First-principles data

Compound  Space group  Functional  Remark  Mixing energy relative to In2GeSiO7 and Sc2GeSiO7 in the Cm structure [meV per atom]
ScInGeSiO7  P1  LAK  doubtful: it includes the strain energy of another functional's geometry  0.827